First-principles data

With r²SCAN+rVV10, we obtain for Se_ad on free-standing ML GaSe (remark: the same atoms are lower as another defect; not checked against measurements) a formation energy when neutral (from solid Se) of 1.58 eV, a formation energy when neutral (Ga-rich) of 2.84 eV and a formation energy when neutral (Se-rich) of 1.58 eV.